Simulation summary

r2SCAN predicts that an O–Si defect pair (O_i–Si_Al) in corundum (aluminium oxide) (charge +1) has a Bader charge on a single O atom at 0.8 Å from the defect centre of -0.83 e, a Bader charge on a single O atom at 1.8 Å from the defect centre of -1.63 e, a Bader charge of one O atom 1.9 Å from the defect center (lower value of the 2 types at that distance) of -1.66 e, a net Bader charge of one oxygen atom located 1.9 Å from the center of the defect, for the higher-valued of 2 kinds of site there of -0.93 e, a Bader charge on a single O atom at 2.1 Å from the defect centre of -1.66 e and a Bader charge on a single O atom at 2.2 Å from the defect centre of -1.66 e.
r2SCAN predicts that Ti incorporated on the Zr sublattice (TiZr) in m-zirconium oxide (charge 0, atom: O with 3 Zr at 2.13 to 2.22 Å and 1 Ti at 2.33 Å, 2.3 Å from the defect) has a ground-state Bader charge of O of -1.33 e and a change in O Bader charge relative to the perfect crystal of 0.03 e.
r2SCAN on r2SCAN+rVV10 geometries gives a surface O atom (bonded to Hf, and to Si of the adsorbate; accepting an H bond from O; 0.1 Å above the adsorbate-free surface's top heavy atom) beside reacted Si(nPr)Cl3 (split into C3H7Cl2Si (on O) and Cl (on Hf)) on amorphous HfO2 with 6.7 OH groups/nm² (coverage 0.84 per nm²) (remark: one small patch, and a learned potential made the glass; other products may be lower) a Bader charge on O in the ground state of -1.50 e and a Bader atomic charge q(O) in the core-hole final state, hole charge counted of -0.87 e.
r2SCAN gives As on Si's site next to Ge on Si's site in alpha-quartz SiO2 (P3221) (charge -1) a Bader charge on a single O atom at 0.8 Å from the defect centre of -1.21 e, a Bader charge on a single O atom at 2.2 Å from the defect centre of -1.48 e, a Bader charge on a single O atom at 2.3 Å from the defect centre of -1.47 e, a ⟨q_Bader⟩ over 2 O atoms at 2.8 Å from the defect centre of -1.44 e, a Bader charge on a single O atom at 2.9 Å from the defect centre of -1.47 e and a Bader charge on a single O atom at 3.0 Å from the defect centre of -1.47 e.
r2SCAN predicts that an O atom (bonded to 4 Al at 1.91 to 1.98 Å; 4.7 Å into the amorphous Al2O3 from the electrode's outer plane) in a stack of Ru(0001)/a-Al2O3/Ru(0001) (remark: one small model of the interface; the stack has a lower, rebuilt form) has a Bader charge on O in the ground state of -1.73 e and a number of screening electrons drawn onto the core-hole atom in states within roughly 1 eV of the Fermi energy of 0.00.
r2SCAN gives a vacancy–Hf defect pair (VIn–HfIn) in cubic indium sesquioxide (charge -2, on the In site with 6 O at 2.18 Å and the In site with 6 O at 2.13 to 2.23 Å) a Bader charge on a single O atom at 3.1 Å from the defect centre of -1.25 e, a Bader charge on a single O atom at 3.2 Å from the defect centre of -1.32 e, a Bader charge on a single O atom at 3.7 Å from the defect centre of -1.32 e, a ⟨q_Bader⟩ over 2 O atoms at 3.9 Å from the defect centre of -1.25 e, a ⟨q_Bader⟩ over 2 In atoms at 4.4 Å from the defect centre of 1.93 e and a Bader charge on a single In atom at 5.0 Å from the defect centre of 1.93 e.
r2SCAN on r2SCAN+rVV10 geometries gives an O atom (in C2H3O2; bonded to C, and to 2 Y of the surface) of reacted acetic acid (split into C2H3O2 (on Y) and H (on O)) on bixbyite Y2O3 exposing an adsorbate-free (111) plane (coverage 0.52 per nm²) (remark: other products may be lower) a Bader charge on O in the ground state of -1.33 e, a Bader atomic charge q(O) in the core-hole final state, hole charge counted of -0.76 e and an increase in the adsorbate's Bader electron population with the core hole (an overestimate of the charge transfer) of 0.15.
r2SCAN predicts that Hf on In's site next to Mg on Zn's site in InGaZnO4 (P2/m) (Ga and Zn ordered in rows, charge +1, on the In site with 6 O at 2.17 to 2.23 Å, atom: O with 1 Ga at 1.88 Å, 1 Mg at 1.98 Å, 1 Zn at 2.01 Å and 1 Hf at 2.33 Å, 2.0 Å from the defect) has a ground-state Bader charge of O of -1.38 e and a change in O Bader charge relative to the perfect crystal of -0.08 e.